First-principles data

Formula; Symmetry; Functional; Remark; Net magnetic moment [μB per atom]
Hf3PdAl2; Fd-3m; r²SCAN; the magnetic order is undecided; 0.17
Li2SrGeO4; I-42m; r²SCAN; -; 0.00
NaLiMgSn2Se4; R3m; r2SCAN+rVV10; -; 0.00
tetragonal Ir5Be3Si2 (iridium beryllium silicide); I4/m; r²SCAN; -; 0.00